Ba2YCu4O8 in Cmmm
functional: r²SCAN+rVV10
cohesive energy: 5.16 eV per atom

cesium-I
functional: r²SCAN+rVV10
cohesive energy: 0.78 eV per atom
observed: cohesive energy = 18.7 kcal/mol, or 0.811 eV per atom (heat of sublimation)

gallium tribromide in No. 14
functional: r²SCAN
cohesive energy: 2.64 eV per atom
observed: GaBr3 (phase not stated): cohesive energy = 2.64 eV per atom (heats of formation)

antifluorite beryllium carbide, using the r²SCAN-relaxed structure
functional: RPA
cohesive energy: 4.86 eV per atom
observed: cohesive energy = 5.12 eV per atom (cubic, atomization energy from thermochemical data at 298 K)

α-bismuth(III) oxide in No. 14, using the r²SCAN-relaxed structure
functional: diffusion Monte Carlo
cohesive energy: 3.82 eV per atom
observed: cohesive energy = 3.61 eV per atom (heats of formation)

TaTl<sub>3</sub>S<sub>4</sub> in No. 217
functional: r²SCAN+rVV10
cohesive energy: 4.25 eV per atom

sodium trititanate in No. 11
functional: r²SCAN
cohesive energy: 6.02 eV per atom

marcasite-type osmium diantimonide
functional: r²SCAN
cohesive energy: 4.42 eV per atom

dimorphite (tetraarsenic trisulfide) in No. 62
functional: r²SCAN
cohesive energy: 3.05 eV per atom

InKSe<sub>2</sub> in No. 15
functional: r²SCAN+rVV10
cohesive energy: 3.34 eV per atom

wolframite-type zinc tungstate
functional: r²SCAN
cohesive energy: 5.61 eV per atom

3C-silicon carbide
functional: r²SCAN+rVV10
cohesive energy: 6.59 eV per atom
observed: cohesive energy = 6.34 eV per atom (β (cubic))

rock-salt niobium nitride
functional: r²SCAN
cohesive energy: 6.72 eV per atom
observed: cohesive energy = 7.405 eV per atom (NaCl type)

ZrCuCsS<sub>3</sub> in No. 63
functional: r²SCAN+rVV10
cohesive energy: 4.88 eV per atom

CaCu5-type LaNi5 in P6/mmm
functional: r²SCAN+rVV10
cohesive energy: 5.03 eV per atom

Ta3N5 in Cmcm
functional: r²SCAN
cohesive energy: 7.25 eV per atom

klockmannite copper(II) selenide
functional: r²SCAN
cohesive energy: 3.40 eV per atom
observed: cohesive energy = 603 kJ/mol (heats of formation)

B2 cesium chloride
functional: r²SCAN
cohesive energy: 3.24 eV per atom
observed: cohesive energy = 648 kJ/mol (heats of formation)

Cu<sub>3</sub>Ba<sub>2</sub>NaS<sub>5</sub> in No. 12
functional: r²SCAN+rVV10
cohesive energy: 4.24 eV per atom

Ba<sub>2</sub>RbP<sub>5</sub>O<sub>15</sub> in No. 7
functional: r²SCAN
cohesive energy: 5.45 eV per atom

bromargyrite (silver bromide)
functional: r²SCAN
cohesive energy: 2.56 eV per atom
observed: cohesive energy = 2.55 eV per atom

cobalt monoboride in No. 62
functional: r²SCAN
cohesive energy: 5.72 eV per atom

C15 CaAl2 in Fd-3m
functional: r²SCAN+rVV10
cohesive energy: 3.60 eV per atom

MnPSe3 in R-3
functional: r²SCAN
cohesive energy: 3.35 eV per atom